Computed values

DFT-LDA predicts that AuGeAs (C2) (remark: doubtful: the gap is so narrow that the bands may be crossed or inverted) has a calculated E_gap of 0.04 eV.
AM05 gives Cs4K2Rb2SeS3 (Fmm2, orthorhombic) a calculated E_gap of 1.99 eV.
DFT (PBEsol) gives Ti2WNi (Fm-3m) (+1% uniaxial strain along [001]) a lowest zone-center optical phonon frequency (negative if imaginary) of 185.2 cm^-1.
DFT (r2SCAN) predicts that PtPb2 (Fm-3m, cubic) (with the lattice vectors of PtIn2) has a density of electronic states g(E) within roughly 0.2 eV on either side of the Fermi level of 0.365 states/eV per atom and a Fermi-surface average of vF of 9.997 10⁵ m/s.